First-principles data

crystal & symmetry & theory & enthalpy of formation [eV atom⁻¹] \\
\hline
Ti$_2$Pt$_2$In & No. 127 & PET-OMat-S (machine-learned potential) & -0.78 \\